DFT results

Within transition-state theory on HSE06-D3(BJ)//r2SCAN+rVV10, the ligand transfer O* + COCl2 → O-COCl* + Cl*, which hands Cl to a top Ti atom (originally bonded to 5 O) on bare rutile-phase TiO<sub>2</sub>(110) slab (1.15 nm² surface cell) (remark: not checked against measurements; sensitive to the slab's thickness) is found to have a log10 of the rate of crossing the barrier in s⁻¹ (from the gas at 1 Torr, per free site, 150 °C) of 2.6, a log10 of the rate of crossing the barrier in s⁻¹ (from the gas at 1 Torr, per free site, 250 °C) of 2.1, a log10 of the rate of crossing the barrier in s⁻¹ (from the gas at 1 Torr, per free site, 350 °C) of 1.8, a log10 of the rate constant of crossing the barrier in s⁻¹ (from the adsorbed state, 150 °C) of 4.4, a log10 of the rate constant of crossing the barrier in s⁻¹ (from the adsorbed state, 250 °C) of 5.8 and a log10 of the rate constant of crossing the barrier in s⁻¹ (from the adsorbed state, 350 °C) of 6.8.